| formula | case | theory | remark | ΔE_f(min) + ΔE_m(long-range) for charge state +1 [eV] |
|---|---|---|---|---|
| interstitial H in amorphous In-Sn oxide (In:Sn = 9:1) | 153-atom sample no. 3, Fermi level at the conduction band minimum, against ½H2 | HISS | a learned potential made the glass; the activation energy is too high, to judge by measurements on In-Ga-Zn oxides | 0.19 |
| H interstitial in amorphous In-W-O (In:W = 14:1) | 156-atom sample no. 5, Fermi level at the conduction band minimum, against ½H2 | HSE06 | a learned potential made the glass; the activation energy is too high, to judge by measurements on In-Ga-Zn oxides | -0.16 |
| H interstitial in amorphous In-Ga-O (In:Ga = 3:1) | 180-atom sample no. 7, Fermi level at the conduction band minimum, against ½H2 | HSE06 | a learned potential made the glass; the activation energy is too high, to judge by measurements | -0.04 |
| interstitial hydrogen in low-density amorphous InGaZnO4 (5.53 g/cm³) | mean over samples, Fermi level at the conduction band minimum, against ½H2 | r²SCAN | a learned potential made the glass; the activation energy is too high, to judge by measurements | 0.14 |